Calculated properties

We ran scalar-relativistic r²SCAN on a neutral Cd atom interacting with a neutral Te atom in vacuum (lowest electronic state found, spin-unrestricted) and found that its ⟨S²⟩ at 0.8 Å is 2.01, its ⟨S²⟩ at 0.9 Å is 0.57, its ⟨S²⟩ at 1 Å is 0.00, its ⟨S²⟩ at 1.1 Å is 0.00, its ⟨S²⟩ at 1.2 Å is 0.00 and its ⟨S²⟩ at 1.3 Å is 0.00. We ran scalar-relativistic r²SCAN on an isolated pair of neutral Ne and I atoms (lowest electronic state found, spin-unrestricted) and found that its ⟨S²⟩ at 0.2 Å is 3.75, its ⟨S²⟩ at 0.25 Å is 3.75, its ⟨S²⟩ at 0.3 Å is 0.75, its ⟨S²⟩ at 0.35 Å is 0.75, its ⟨S²⟩ at 0.4 Å is 0.75 and its ⟨S²⟩ at 0.45 Å is 0.75. When an isolated pair of neutral Cr atoms (lowest electronic state found, spin-unrestricted) is calculated with scalar-relativistic r²SCAN, the ⟨S²⟩ at 0.5 Å is 0.00, the ⟨S²⟩ at 0.6 Å is 0.00, the ⟨S²⟩ at 0.7 Å is 0.00, the ⟨S²⟩ at 0.8 Å is 0.00, the ⟨S²⟩ at 0.9 Å is 0.00 and the ⟨S²⟩ at 1 Å is 0.00. When a neutral Pd atom interacting with a neutral Hf atom in vacuum (lowest electronic state found, spin-unrestricted) is calculated with scalar-relativistic r²SCAN, the ⟨S²⟩ at 0.8 Å is 2.02, the ⟨S²⟩ at 0.9 Å is 2.04, the ⟨S²⟩ at 1 Å is 2.02, the ⟨S²⟩ at 1.1 Å is 2.04, the ⟨S²⟩ at 1.2 Å is 2.16 and the ⟨S²⟩ at 1.3 Å is 2.01. When a neutral H atom interacting with a neutral Mn atom in vacuum (lowest electronic state found, spin-unrestricted) is calculated with scalar-relativistic r²SCAN, the ⟨S²⟩ at 0.6 Å is 6.02, the ⟨S²⟩ at 0.7 Å is 6.02, the ⟨S²⟩ at 0.8 Å is 6.03, the ⟨S²⟩ at 0.9 Å is 6.03, the ⟨S²⟩ at 1 Å is 6.06 and the ⟨S²⟩ at 1.1 Å is 6.09. We ran scalar-relativistic r²SCAN on an isolated pair of neutral Li and Cl atoms (lowest electronic state found, spin-unrestricted) and found that its ⟨S²⟩ at 0.25 Å is 0.00, its ⟨S²⟩ at 0.3 Å is 0.00, its ⟨S²⟩ at 0.35 Å is 0.00, its ⟨S²⟩ at 0.4 Å is 0.00, its ⟨S²⟩ at 0.45 Å is 0.00 and its ⟨S²⟩ at 0.5 Å is 0.00. When a neutral He atom interacting with a neutral Te atom in vacuum (lowest electronic state found, spin-unrestricted) is calculated with scalar-relativistic r²SCAN, the ⟨S²⟩ at 0.8 Å is 0.00, the ⟨S²⟩ at 0.9 Å is 0.00, the ⟨S²⟩ at 1 Å is 0.00, the ⟨S²⟩ at 1.1 Å is 0.00, the ⟨S²⟩ at 1.2 Å is 0.00 and the ⟨S²⟩ at 1.3 Å is 0.00. We ran scalar-relativistic r²SCAN on a neutral S atom interacting with a neutral Fe atom in vacuum (lowest electronic state found, spin-unrestricted) and found that its ⟨S²⟩ at 0.5 Å is 0.00, its ⟨S²⟩ at 0.6 Å is 0.00, its ⟨S²⟩ at 0.7 Å is 2.01, its ⟨S²⟩ at 0.8 Å is 2.02, its ⟨S²⟩ at 0.9 Å is 2.02 and its ⟨S²⟩ at 1 Å is 2.02.